Within r2SCAN meta-GGA, the basal 30° Shockley partial in SiC [P63mc] (4H polytype, Burgers vector 1/3⟨1-100⟩, line along ⟨11-20⟩, glide plane (0001), core structure: glide set, with its core atoms paired along the line, dipole array with cores 17 Å apart) (remark: not checked against measurements) is found to have a minimum bond angle at the Si core of 91 °, a max. bond angle, Si dislocation core of 124 °, a min. ΔV_Voronoi/V_bulk, Si core of -4.7 % and a maximum change in atomic Voronoi volume relative to bulk at the Si core of 11.6 %.
The reaction In(NMe2)* + 2 F* → In vacancy + InF2(NMe2)(g) at a top In atom (originally bonded to 3 O and 3 F) on fluorinated bixbyite In₂O₃(111) with 3.4 F/nm² (surface unit cell of 1.78 nm²) was studied in HSE06-D3(BJ)//r2SCAN+rVV10 (remark: not checked against measurements), where its desorption energy (E_des) of the etch product equals 5.84 eV.
BO adsorbed on the Mo(110) surface was studied in optB88-vdW//rev-vdW-DF2 (remark: the same calculation in rev-vdW-DF2 missed its lab check), where its reaction energy to form it from the gases BH₃, H₂O and H₂ equals -2.54 eV.
the Σ17 (530)[001] symmetric tilt grain boundary in CsCl-type RuAl was studied in r2SCAN meta-GGA (remark: not checked against measurements), where its specific grain boundary energy equals 1.471 J/m² and its ΔV/A equals 0.23 Å.
thermal ALD of Rh on Rh(111) from Rh(acac)3, then O2, then CH3OH (doses: 10 Pa for 2 s then 100 Pa for 10 s then 100 Pa for 10 s, with 5 s purges, acac: acetylacetonate) was studied in a mean-field microkinetic model on rev-vdW-DF2 (worse than guessing on published processes) (remark: this model missed its lab check; the model has no sink for the precursor's carbon, so any that stays limits growth; no growth of Rh; that may be false, as this functional puts deposition too far uphill), where its net areal density of Rh atoms added per cycle at 200 °C equals 0.073 atoms/nm².
a free-standing (100) film of 6 cation layers cut from monoclinic (P21/c) Hf0.5Zr0.5O2 (Hf and Zr in alternate planes, with 1 HF taken up on each face per 27 Å² cell) was studied in HSE06 on r2SCAN+rVV10 geometries (remark: not checked against measurements; sensitive to the arrangement of H; the k-mesh can miss a band edge), where its mean ionization potential (IP) of the top and bottom surfaces equals 9.12 eV, its electron affinity averaged over both surfaces equals 3.62 eV and its computed VBM–CBM gap (counting any surface states) equals 5.5 eV.
P on Si's site next to interstitial H in β-Si3N4 [P63/m] (charge +1, spin 1/2, about C1 symmetry, nucleus: Si with 4 N at 1.72 to 1.78 Å, 2.7 Å from the atom with the most spin, mean of 2 alike) was studied in HSE06 hybrid DFT (remark: this charge is never the stable one; the isotropic part lacks core polarization), where its ²⁹Si a_iso equals -2.62 MHz and its ²⁹Si anisotropic HFCC A_aniso (A∥ = A_iso + 2A_aniso) equals -0.48 MHz.
a single Ru-for-Cu substitution in the uppermost atomic plane of Cu(100) was studied in rev-vdW-DF2, where its Δz of Ru from the topmost clean-surface atoms (positive outward) equals 0.05 Å, its off-centre displacement of the ruthenium atom equals 0.05 Å, its Ru–Cu NN distance equals 2.55 Å, its Bader net atomic charge Q(Ru) equals -0.19 e and its largest shift in a host atom's position equals 0.05 Å.
Within PBE0-D3(BJ)//ωB97X-D3(BJ), the gas-phase abstraction Ru(C2H5)Cp(CO)2 + Cl → Ru(C2H4)Cp(CO)2 + HCl (remark: the same calculation in ωB97M-V missed its lab check on transition metals' reaction enthalpies) is found to have an enthalpy change of the reaction at 298 K of -55.3 kJ mol⁻¹.
Within r2SCAN+rVV10, tBuOH adsorbed on fluorinated monoclinic HfO2(-111), with 18.3 F per nm² (coverage 0.76 × 10¹⁴ cm⁻², molecular state) (remark: the surface is metastable, as it has a lower form; a bond of the surface opens) is found to have a Bader charge on the adsorbate (net, positive for electron loss) of 0.11 e and a vacuum level shift upon adsorption of -0.74 eV.
the reaction IrCl(CO)3* + B* → Ir(CO)3* + BCl* on Ir(111) was studied in optB88-vdW//rev-vdW-DF2 (remark: the same calculation in rev-vdW-DF2 missed its lab check), where its E_act vs. separately adsorbed reactants equals 0.58 eV.
An Al atom (bonded to 4 O at 1.75 to 1.80 Å; 2.3 Å into the amorphous Al2O3 from the interface) in a stack of Al₂O₃ on the As-terminated GaAs(001) surface was studied in HSE06 ΔSCF (remark: atoms' shifts narrowly missed their lab check; one small model of the interface; the frozen core made Al's shifts 12% off in test molecules), where its Al 2p core-level shift with respect to the mean binding energy in the a-Al₂O₃ interior equals 0.12 eV.
a Si dangling bond (backed by three Si) with added F near the interface of nitrided SiO2 on Si(001) (1.4 Å from interface 1 on the Si side) was studied in HSE06 hybrid DFT (remark: one site in one model; the site was built around H, so may be tight; a lower structure may be missing; not checked against measurements), where its binding energy of F relative to a free F atom (positive if bound), charge state 0 before and after binding equals 5.60 eV, its BE relative to gas-phase atomic F (E_F − E_V = 0 in Si, positive = favorable binding) equals 5.60 eV, its binding energy relative to an isolated F atom with the Fermi level at Si midgap (positive = bound) equals 5.60 eV and its fluorine binding energy referenced to the free atom for a Fermi level at the silicon conduction band edge (positive when bound) equals 5.29 eV.
Within r2SCAN+rVV10, the reaction O-H* + Ru(tmm)(CO)3 → O-Ru(CO)3(tmm·H)* (Ru(tmm)(CO)3 = tricarbonyl(trimethylenemethane)ruthenium) at a full inhibitor layer of bis(dimethylamino)dimethylsilane (bound by SiMe2(NMe2)2 + H* → SiC4H12N* + C2H7N; 1.8 per nm²) on amorphous Al₂O₃ with 7.2 OH/nm² (1.11 nm² surface unit cell) (remark: an unconfirmed saddle; one patch of a glass that a learned potential made; the slab has a lower form) is found to have a d_TS(H–C), reacting atoms of 1.34 Å, a d_TS(Ru–O), reacting atoms of 2.12 Å, a d_TS(O–H), reacting atoms of 1.24 Å and a d_TS(Ru–C), reacting atoms of 3.28 Å.
Within DFT (PBEsol), AuCaGa [#62] (at the r2SCAN equilibrium geometry, lattice constants ordered b < a < c) is found to have a v_F (Fermi-surface average) of 5.87 ×10⁵ m/s.
An N atom (bonded to 2 C, and to W of the surface) of intact adsorbed 1,2,4-triazole on pristine W(110) (adsorbed at a surface density of 0.88 × 10¹⁴ per cm²) was studied in PBEsol ΔSCF on r2SCAN+rVV10 geometries (remark: not checked against measurements), where its core-level N 1s binding-energy shift (relative to N bonded to 2 C in gaseous triazole, after adding the adsorbate-free surface's work function) equals -1.83 eV.
Within RPBE on rescaled r2SCAN geometries, a freestanding (0001) thin film (t = 0.55 nm) of dipalladium silicide (Pd₂Si) [#189] (3 atomic layers, both surfaces Pd/Si-terminated and cleaved 1.75 Å above the next Pd/Si layer) (remark: this method missed its lab check on elements' work functions) is found to have a work function of 4.39 eV.
Within ωB97M-V//ωB97X-D3(BJ), the reaction of HfCl₄ with SiHCl₃ to form Hf(SiCl₃)Cl₃ and HCl in the gas phase (remark: not checked against measurements) is found to have an enthalpy change of the reaction at 298 K of 193.3 kJ mol⁻¹, a ΔG_r at 1 bar and 100 °C of 195.0 kJ mol⁻¹, a ΔG_r at 1 bar and 200 °C of 196.3 kJ mol⁻¹, a ΔG_r at 1 bar and 300 °C of 197.6 kJ mol⁻¹ and a ΔG_r at 1 bar and 400 °C of 198.9 kJ mol⁻¹.
Within rev-vdW-DF2, an anti-aligned SnS₂ bilayer in the AbC AcB registry (vertical pressure P_z = 8 GPa, site labels in bottom-up order, uppercase anions) (remark: not checked against measurements) is found to have a computed VBM–CBM gap of 1.0 eV.
A Ga atom (bonded to 5 O at 1.89 to 2.01 Å) in a-InGaO (In:Ga = 1:2) (pristine, quenched model 2) was studied in HSE06 on r2SCAN geometries (remark: such values missed their lab check; a learned potential made the glass; the sign means little, as η is near 1), where its gallium-71 quadrupolar coupling C_Q equals -14.8 MHz.
the gas-phase ion-pair formation e⁻ + WO2(OEt)2 → WO(OEt)2⁺ + O⁻ + e⁻ was studied in B2GP-PLYP-D3(BJ)//ωB97X-D3(BJ) (remark: not checked against measurements), where its thermodynamic energy threshold E_thr at 0 K equals 12.68 eV.
Within RPBE on r2SCAN geometries, Ni diffusing by the vacancy mechanism in cobalt disilicide (CoSi₂) [#225] (replacing cobalt, with a cobalt-site vacancy as its partner) (remark: the same calculation in r2SCAN missed its lab check; an upper bound) is found to have an E_a for diffusion at constant c_v of 2.41 eV.
Within LAK, C15 LaPt2 [Fd-3m] (r2SCAN structure) is found to have a ρλ at constant λ of 25.3 ×10⁻¹⁶ Ω m².
Within PBE0-D3(BJ)//ωB97X-D3(BJ), the gas-phase ion-pair formation e⁻ + MoCl4(OiPr) → MoCl3(OiPr)⁺ + Cl⁻ + e⁻ (remark: not checked against measurements) is found to have a thermodynamic energy threshold E_thr at 0 K of 6.72 eV.